Simulation summary

TiRhSn in Cm was studied in r²SCAN, where its shear modulus μ equals 59.5 GPa, its Young modulus equals 156 GPa, its lateral contraction ratio ν equals 0.31, its density ρ equals 8.06 g/cc, its B equals 136 GPa and its universal elastic anisotropy (AU) equals 0.28.

Within r2SCAN+U, Ba2MgFeO6 in Fm-3m is found to have a shear modulus μ of 69.3 GPa, a Young modulus of 176 GPa, a lateral contraction ratio ν of 0.27, a density ρ of 5.90 g/cc, a B of 126 GPa and a universal elastic anisotropy (AU) of 0.22.

silver sulfide in Cmcm was studied in r²SCAN, where its shear modulus μ equals 9.3 GPa, its Young modulus equals 25.8 GPa, its lateral contraction ratio ν equals 0.38, its density ρ equals 6.73 g/cc, its B equals 24.7 GPa and its universal elastic anisotropy (AU) equals 2.4. Measurements on Ag2S (acanthite (Ag2S III, monoclinic), P21/c) find a density of 7.248 g/cm³ (298 K, X-ray diffraction).

Within r²SCAN, LaNi2P2 in P4/nmm is found to have a shear modulus μ of 76.6 GPa, a Young modulus of 194 GPa, a lateral contraction ratio ν of 0.27, a density ρ of 6.85 g/cc, a B of 137 GPa and a universal elastic anisotropy (AU) of 0.27.